First-principles data

| Formula | Case | Method | Remark | Result |
|---|---|---|---|---|
| a-SiO$_2$ with a surface OH coverage of 4.1 per nm² | reaction O-H* + WF6 → O-WF5* + HF at a full inhibitor layer of (dimethylamino)trimethylsilane (bound by SiMe3(NMe2) + H* → SiC3H9* + C2H7N; 2.8 per nm²), less one molecule per cell,, lateral cell area 1.45 nm², under 10 Pa of gas | transition-state theory on r2SCAN+rVV10 | not checked against measurements; one patch of a glass that a learned potential made; the slab has a lower form; with estimated vibrations | log10 of net reaction events per site per second at 250 °C, disregarding competing reactions -5.7; log10 of net reaction events per site per second at 400 °C, disregarding competing reactions -4.5; log10 of net reaction events per site per second at 550 °C, disregarding competing reactions -3.7 |
| clean (111) facet of Cu | reaction HfCp(NMe2)3 → Hf(C5H5)(NMe2)2* + NMe2* (HfCp(NMe2)3 = (cyclopentadienyl)tris(dimethylamido)hafnium) at a full inhibitor layer of 3-hexyne (bound by hexyne → C6H9* + ½ H2; 2.7 per nm²), lateral cell area 1.48 nm², under 10 Pa of gas | transition-state theory on r2SCAN+rVV10 | not checked against measurements; from a constrained structure, not a true saddle; the final products' energy is unknown; with estimated vibrations | log10 of net reaction events per site per second at 150 °C, disregarding competing reactions -32.8; log10 of net reaction events per site per second at 250 °C, disregarding competing reactions -27.6; log10 of net reaction events per site per second at 350 °C, disregarding competing reactions -24.1 |
| bare Ru(0001) | reaction HfCp(NMe2)3 → C11H22HfN3* + H* (by C-H scission; HfCp(NMe2)3 = (cyclopentadienyl)tris(dimethylamido)hafnium) at a full inhibitor layer of ethanethiol (bound by EtSH → C2H5S* + ½ H2; 6.3 per nm²), less one molecule per cell,, 1.57 nm² cell, gas at 10 Pa | transition-state theory on rev-vdW-DF2//r2SCAN+rVV10 | not checked against measurements; an unconfirmed saddle; assumes that the H is carried off; other bonds change too; the inhibitors move aside, over an unknown barrier; with estimated vibrations | log10 of net reaction events per site per second at 150 °C, disregarding competing reactions -23.0; log10 of net reaction events per site per second at 250 °C, disregarding competing reactions -19.9; log10 of net reaction events per site per second at 350 °C, disregarding competing reactions -17.8 |
| clean (110) facet of W | reaction MoO2Cl2 → MoO2Cl* + Cl* at a full inhibitor layer of butanal (bound by butanal → C4H7O* + ½ H2; 4.0 per nm²), lateral cell area 1.48 nm², under 10 Pa of gas | transition-state theory on optB88-vdW//r2SCAN+rVV10 | not checked against measurements; the product can fall back, so it assumes a further step that takes 1 s; with estimated vibrations | log10 of net reaction events per site per second at 250 °C, disregarding competing reactions -4.9; log10 of net reaction events per site per second at 400 °C, disregarding competing reactions -7.0; log10 of net reaction events per site per second at 550 °C, disregarding competing reactions -8.2 |
| a-Al$_2$O$_3$ with a surface OH coverage of 7.2 per nm² | reaction O-H* + Ru(EtCp)2 → O-Ru(EtCp)* + EtCpH (Ru(EtCp)2 = bis(ethylcyclopentadienyl)ruthenium) at a full inhibitor layer of acetylacetone (enol) (bound by Hacac + OH* → C5H7O2* + H2O; 3.6 per nm²), less one molecule per cell,, lateral cell area 1.11 nm², under 10 Pa of gas | transition-state theory on ωB97M-V//r2SCAN+rVV10 | not checked against measurements; an unconfirmed saddle; one patch of a glass that a learned potential made; the separated products may be too high; the slab has a lower form; with estimated vibrations | log10 of net reaction events per site per second at 150 °C, disregarding competing reactions -29.1; log10 of net reaction events per site per second at 250 °C, disregarding competing reactions -23.8; log10 of net reaction events per site per second at 350 °C, disregarding competing reactions -20.3 |
| clean (111) facet of Rh | reaction MoCl5 → MoCl4* + Cl*, lateral cell area 0.99 nm², under 10 Pa of gas | transition-state theory on rev-vdW-DF2//r2SCAN+rVV10 | this method missed its lab check on sticking probabilities; its electronic state is in doubt; r2SCAN+rVV10's magnetism here may be an artefact; the product can fall back, so it assumes a further step that takes 1 s | log10 of net reaction events per site per second at 150 °C, disregarding competing reactions 3.2; log10 of net reaction events per site per second at 250 °C, disregarding competing reactions 2.6; log10 of net reaction events per site per second at 350 °C, disregarding competing reactions 2.2; log10 of net reaction events per site per second at 450 °C, disregarding competing reactions 1.9 |
| amorphous Si$_3$N$_4$ with surface densities of 4.3 NH$_2$ and 4.3 NH per nm² | reaction N-H* + Hf(NMe2)4 → N-Hf(NMe2)3* + HNMe2 (Hf(NMe2)4 = tetrakis(dimethylamido)hafnium) at a full inhibitor layer of 1,2,4-triazole (bound by triazole + NH2* → C2H2N3* + NH3; 3.4 per nm²), lateral cell area 1.16 nm², under 10 Pa of gas | transition-state theory on optB88-vdW//r2SCAN+rVV10 | not checked against measurements; its edge-sharing tetrahedra may be unusually reactive; no saddle was found; one patch of a glass that a learned potential made; the products lie above the transition state; the slab has a lower form; with estimated vibrations | log10 of net reaction events per site per second at 150 °C, disregarding competing reactions -8.3; log10 of net reaction events per site per second at 250 °C, disregarding competing reactions -7.9; log10 of net reaction events per site per second at 350 °C, disregarding competing reactions -7.7 |
| amorphous Ta2O5 with 4.7 OH per nm² | reaction [C6H5N]H* + Ru(EtCp)2 → [C6H5N]Ru(EtCp)* + EtCpH (Ru(EtCp)2 = bis(ethylcyclopentadienyl)ruthenium) at a full inhibitor layer of aniline (bound by aniline + OH* → C6H6N* + H2O; 3.9 per nm²), less one molecule per cell,, 1.27 nm² cell, gas at 10 Pa | transition-state theory on rev-vdW-DF2//r2SCAN+rVV10 | not checked against measurements; crowded by its periodic images; one patch of a glass that a learned potential made; the slab has a lower form; with estimated vibrations | log10 of net reaction events per site per second at 150 °C, disregarding competing reactions -27.8; log10 of net reaction events per site per second at 250 °C, disregarding competing reactions -23.0; log10 of net reaction events per site per second at 350 °C, disregarding competing reactions -19.6 |